Task: estimate the PBEsol+D3 result for In2Ga2Se3Te (P3m1) (remark: doubtful: it includes the strain energy of another functional's geometry).
Answer: E_form -0.42 eV atom⁻¹

Task: estimate the DFT (LDA) result for BiCsF4 (R-3m, #166).
Answer: E_form -2.87 eV atom⁻¹

Q: What does DFT-PBEsol give for B1 indium(II) selenide?
A: The E_form is -0.44 eV atom⁻¹.
In experiments on InSe (phase not stated), the formation enthalpy is -118 kJ/mol (298.15 K).

Task: estimate the SevenNet-l3i5 (machine-learned potential) result for L12 Ir3Ta.
Answer: E_form -0.69 eV atom⁻¹